Simulation summary

cubic zinc monoselenide, F at the Se position (F(Se)), q = +1, F displaced from the lattice site after relaxation | HSE06 | fluorine–zinc separation (2 closest Zn atoms neighbouring F or its initial position): 2.03 Å | spring constant for stretching between fluorine and each of the 2 closest zinc atoms adjacent to it or to its initial position: 3.1 eV/Å² | F–Zn distance (3rd to 4th nearest Zn among the neighbors of F and of its initial site): 3.41 Å | k_stretch(F–Zn) for the 3rd–4th closest Zn to F among those adjacent to it or to its initial site: -0.5 eV/Å²